HfGeS3 [Pnma] by r2SCAN+rVV10 → shear modulus 18 GPa, Young's modulus 45 GPa
CeRhCd [Cmcm, #63] by r2SCAN → shear modulus 29 GPa, Young's modulus 78 GPa
NiPt15Se16 [Fmmm, #69] by r2SCAN → shear modulus 25 GPa, Young's modulus 70 GPa
half-Heusler CuCdSb by r2SCAN → shear modulus 28 GPa, Young's modulus 75 GPa
Zn2TeS [P3m1, #156] by r2SCAN+rVV10 → shear modulus 28 GPa, Young's modulus 73 GPa
InAl3As4 [P-43m, #215] by r2SCAN → shear modulus 40 GPa, Young's modulus 101 GPa
TmTaC2 [R-3m, #166] by r2SCAN → shear modulus 177 GPa, Young's modulus 424 GPa
α-Sr2VO4 by r2SCAN+U → shear modulus 74 GPa, Young's modulus 186 GPa
Cu3Mo2O9 [P-1, #2] by r2SCAN → shear modulus 25 GPa, Young's modulus 65 GPa
Sc2ZrN3 [Immm] by r2SCAN+rVV10 → shear modulus 179 GPa, Young's modulus 428 GPa
Mg8V5O16 [C2/m, #12] by r2SCAN+U → shear modulus 95 GPa, Young's modulus 235 GPa
Y4RuCd [F-43m, #216] by r2SCAN → shear modulus 26 GPa, Young's modulus 68 GPa
Ba2MgOsO6 [Fm-3m, #225] by r2SCAN → shear modulus 77 GPa, Young's modulus 194 GPa
ZnAu2O4 [I41/amd, #141] by PBEsol → shear modulus 27 GPa, Young's modulus 72 GPa
NaZr4Se8 [R-3m, #166] by r2SCAN+rVV10 → shear modulus 22 GPa, Young's modulus 52 GPa
HfZr2SnO8 [P2, #3] by r2SCAN → shear modulus 71 GPa, Young's modulus 187 GPa